Calculated properties

Formula	Symmetry	System	Theory	Remark	Isotropic part of the ²⁹Si hyperfine tensor [MHz]	²⁹Si dipolar hyperfine coupling T (A∥ = a_iso + 2T) [MHz]
c-silicon	-	Sb_{Si}-Si_{i} pair, charge 0, spin 1/2, about Cs symmetry, nucleus: Si with 4 Si at 2.33 to 2.40 Å, 3.21 Å from the atom with the most spin, mean of 2 alike	DD-PBE0 on HSE06 geometries	the isotropic part lacks core polarization	-21.5	-1.05
4H-silicon carbide	P63mc, No. 186	As_{Si}-N_{i} pair, 4H polytype, charge +1, spin 1/2, on the quasi-cubic site of Si, about C1 symmetry, nucleus: Si with 1 N at 1.72 Å and 3 C at 1.84 to 1.91 Å, 2.52 Å from the atom with the most spin, mean of 2 alike	PBEsol on HSE06 geometries	the isotropic part lacks core polarization	-74.0	-5.04
beta-silicon nitride	-	Ti_{Si} defect, charge -2, spin 1, about Cs symmetry, nucleus: Si with 4 N at 1.64 to 1.77 Å, 2.97 Å from the atom with the most spin, mean of 2 alike	DD-PBE0 on HSE06 geometries	the isotropic part lacks core polarization	-7.28	-0.84